Simulation summary

* Hf₃ZrNi₄ in Pmm2: r2SCAN meta-GGA magnetic moment 0.00 μB/atom